Computed values

Calculations on an O atom (of a hydroxyl; neighbours Ga at 1.93 Å (which has 4 O), Ga at 2.05 Å (5 O), In at 2.57 Å (5 O); H at 0.982 Å; 0.98 Å from the defect) at interstitial H (charge +1; as a hydroxyl; nearest metals Ga at 2.3 Å, Ga at 2.5 Å, In at 3.2 Å, Ga at 3.4 Å and In at 3.5 Å) in a-InGaZnO₄ cooled at a rate of 270 × 10¹² K/s with r2SCAN with a full core hole (remark: such values missed their lab check; a learned potential made the glass; includes a lasting rearrangement of the glass) yield a shift of the onset of the O K-edge absorption (relative to the same atom without the defect) of 1.69 eV and a shift of the centroid of the O K-edge absorption (relative to the same atom without the defect) of 0.78 eV.